An O atom (neighbours Ga at 1.81 Å (which has 4 O), Ga at 1.86 Å (3 O), In at 2.39 Å (4 O); 3.21 Å from the defect) at an O vacancy holding one H (charge -1; as H on metal; the missing O was bonded to 2 Ga and 1 Zn; nearest metals Ga at 2.0 Å, Ga at 2.2 Å, In at 2.6 Å, Zn at 2.6 Å and Ga at 3.3 Å) in low-density a-InGaZnO₄ model with ρ = 5.24 g·cm⁻³ was studied in HSE06 ΔSCF on r2SCAN geometries (remark: not checked against measurements; a learned potential made the glass; it may ionize in a larger cell; metals trap two of the electrons, and in HSE06 such forms are almost never as stable as charge +1; without the cell's charged background, about 0.2 eV higher per unit of positive charge), where its core-level O 1s binding-energy shift (relative to its element's mean in the defect-free film) equals -0.83 eV.